| Crystal | Case | Theory | Remark | Bond length between adsorbate O and surface Si [Å] | Bond length between adsorbate O and surface Cl [Å] | Height h above the top non-H atom of the adsorbate-free slab [Å] |
|---|---|---|---|---|---|---|
| low-cristobalite SiO2(101) with surface chlorine at an areal density of 4.9 nm⁻² | O atom (bonded to Si and Cl of the surface) of reacted atomic O (turned into ClO (with Cl from the slab, on Si)), at a coverage of 0.61/nm² | r²SCAN+rVV10 | other products may be lower | 1.65 | 1.69 | -0.9 |